Computed values

Pd3Sb2 (Ibam), (010) slab, 16.3 Å thick film by HSEsol -> work function 4.72 eV
AgAu5, (10-10)-oriented slab, ~9 Å thick ({11-20} of the parent hexagonal lattice), outermost Au replaced by Mg by HSE06 hybrid DFT -> work function 3.25 eV
Ni2Se3S (C2/m), sheet, 1 layer by DFT-LDA -> work function 4.97 eV
W3Ta (Immm), (010) slab, 9.0 Å thick film by r²SCAN+rVV10 -> work function 4.83 eV
AlFeMnTi (F-43m), (110) slab, 6.2 Å thick film by GAM (remark: doubtful) -> work function 4.44 eV
Mo2C (Pnnm), (010) surface, 7.8 Å film by HISS+SOC -> work function 3.64 eV; vs experimental value: Mo2C (phase not stated): work function = 4.74 eV
Ir2Cr, (001)-oriented slab, t_film ≈ 8 Å, surface ∥ parent {0001}_hex, Au replacing the outermost Ir by SCAN+rVV10 (remark: doubtful) -> work function 5.32 eV
RhAsP (P21/c), (001) slab, 11.0 Å thick film by DFT-LDA -> work function 5.04 eV
Zn2Pt3Ti2 (R-3m), (0001) slab, 19.9 Å thick film by HSE06 hybrid DFT -> work function 4.42 eV
AgSbSe (Pnma), (010) slab, 8.6 Å thick film by MS-B86bl -> work function 4.76 eV
Pt2Mg3Ba2 (C2/m), (110) slab, 8.0 Å thick film by BEEF-vdW -> work function 2.75 eV
Ba5Ca (P4/mmm), (101) surface, 13.7 Å film by DFT (PBEsol) -> work function 2.37 eV